Computed values

[B3LYP-D4/C-PCM] first transition state in the aqueous cleavage of the Ge-O bond of Ge(OH)3-OH by HF with H3O⁺, 3 further explicit waters, etchant at 1 mol/L, its parts already together, associative path; at this point: Ge-F forms and 2 H transfers: germanium–oxygen separation along the bond to the leaving group = 1.813 Å, magnitude of the unstable-mode frequency = 172 cm-1, interatomic distance r(Ge-F) for the developing bond = 2.383 Å, angle between the forming bond and the leaving-group bond = 176 °
[DFT (r2SCAN)] amorphous indium gallium oxide with an atomic In:Ga ratio of 1:2, Ga atom (bonded to 6 O; 3.73 Å from the defect) at an O vacancy holding one H (charge +1; as H on metal; the missing O was bonded to 2 In and 1 Ga; nearest metals Ga at 1.9 Å, In at 2.7 Å, Ga at 3.0 Å, Ga at 3.2 Å and In at 3.2 Å) (remark: not checked against measurements; a learned potential made the glass; without the cell's charged background, about 0.2 eV higher per unit of positive charge; with the core hole its sign may differ): initial-state Ga 1s core-level binding energy shift relative to the Ga average in the defect-free film = -0.24 eV, initial-state contribution to the Ga 1s binding energy shift, referenced to the same atom with no defect present = -0.12 eV
[DFT (r2SCAN)] amorphous In-Ga-Zn oxide (In:Ga:Zn = 1:4:1), Zn atom (bonded to 5 O; 3.80 Å from the defect) at interstitial H (charge +1; as a hydroxyl; nearest metals Zn at 2.5 Å, Ga at 2.5 Å, Ga at 2.6 Å, Zn at 2.6 Å and Ga at 2.7 Å) (remark: not checked against measurements; a learned potential made the glass; without the cell's charged background, about 0.2 eV higher per unit of positive charge; with the core hole its sign may differ): initial-state Zn 1s core-level binding energy shift relative to the Zn average in the defect-free film = -0.12 eV, initial-state contribution to the Zn 1s binding energy shift, referenced to the same atom with no defect present = -0.11 eV
[ωB97M-V/SMD//B3LYP-D4] second Si–N cleavage intermediate of SiF3-NHSiH3 (SiN_x cluster model) in water with HF2⁻ as the attacking species, 6 further explicit waters, etchant at 1 mol/L, associative path; at this point: adduct: Si-N Wiberg bond order (bond to the leaving group) = 0.72, IAO partial charge of the central Si = 1.95 e, IAO charge q(N) of the leaving atom = -1.19 e, Si-O WBO (newly formed bond) = 0.70
[DFT (r2SCAN)] amorphous indium zinc oxide with an atomic In:Zn ratio of 1:3, Zn atom (bonded to 4 O; 3.49 Å from the defect) at an O vacancy (charge +2; the missing O was bonded to 2 In and 1 Zn; nearest metals In at 2.4 Å, In at 2.4 Å, Zn at 2.7 Å, Zn at 3.0 Å and Zn at 3.4 Å) (remark: such values missed their lab check; a learned potential made the glass): C_Q (e²qQ/h) of ⁶⁷Zn = -22.0 MHz, electric field gradient asymmetry parameter = 0.30
[HSE06-D3(BJ)//r2SCAN+rVV10] clean h-La2O3(0001), reaction La* + BF3(g) → [1 B in La's place]* + LaF3(g) at a top La atom (originally bonded to 6 O), 1.20 nm² surface cell (remark: not checked against measurements): ΔE of the conversion reaction = 1.80 eV
[r2SCAN ΔSCF on r2SCAN+rVV10 geometries] bare (0001)-oriented cobalt surface, surface Co atom (bonded to 9 Co, and to Cl of the adsorbate; level with the adsorbate-free surface's top heavy atom; one of 3 alike) beside the adsorbed product of the step WCl5 → WCl4* + Cl*, at a coverage of 1.19/nm² (remark: its lab check passed, but had no case like this; the program warned about the relaxation's electronic state; the product may have lower forms; about the mean of a spin-split line): Co 2p3/2 relative binding energy (substrate line set to zero) = -0.17 eV, initial-state contribution to the substrate-referenced cobalt 2p3/2 binding-energy shift = -0.12 eV, Co 2p3/2 XPS shift due to final-state effects, measured from the substrate's own peak = -0.05 eV
[hybrid DFT (HSE06)] an O vacancy with added H and F near the interface of amorphous Al2O3 on amorphous SiO2, 1.2 Å into the amorphous Al2O3 from interface 1 (remark: one site in one model; a nearby site is lower; a lower state of another sort isn't counted; includes a wider rearrangement of the stack; a lower structure may be missing; not checked against measurements): ΔE of passivation exchanging atoms with molecular H2 and F2 (negative means exothermic), E_F = midgap of amorphous Al2O3 = -5.35 eV, energy of passivation by HF (exothermic if negative), Fermi level at gap centre of amorphous Al2O3 = -2.45 eV